Within WC, Ba4Mg4Bi2SbAsH4 [Pm] is found to have an enthalpy of mixing ΔH_mix from the P21/m end members Ba2Mg2BiSbH2 and Ba2Mg2BiAsH2 of 2.114 meV/atom.